Crystal; System; Functional; d_Si-Cl (new bond, product state) [Å]
hydrogen-terminated silicon (110) surface with one H atom on each topmost Si; reaction Si-H* + SiCl4 → Si-Cl* + SiHCl3, simulation cell cross-section 1.25 nm²; r2SCAN+rVV10; 2.09